{"formula": "α-cristobalite-type SiO₂(101) with 4.9 CH₃/nm² attached to surface silicon atoms", "case": "surface C atom (bonded to 3 H, and to C of the adsorbate; 0.5 Å above the adsorbate-free surface's top heavy atom) beside reacted CO (turned into C2H3O (with CH3 from the slab, on Si)), adsorption density 0.61 nm⁻²", "xc": "r2SCAN on r2SCAN+rVV10 geometries", "remark": "other products may be lower", "Bader charge on C in the ground state [e]": -0.07, "net Bader charge of the core-ionized carbon atom, core-hole charge included [e]": -1.15}